We ran hybrid DFT (HSE06) on a substitutional copper impurity at the silicon site (Cu_Si) in 4H-SiC (P63mc, no. 186) (4H, hexagonal Si site, charge state -2, 1 unpaired electron) (remark: rough, as its electronic state depends on the k-points) and found that its separation between the copper atom and each of its 2 nearest carbon atoms is 2.01 Å, its Cu–C bond-stretching force constant (2 nearest C neighbours) is 5.8 eV/Å², its 3rd to 4th shortest Cu–C interatomic distance is 2.02 Å and its radial force constant per pair for the 3rd to 4th shortest Cu–C distances is 5.6 eV/Å².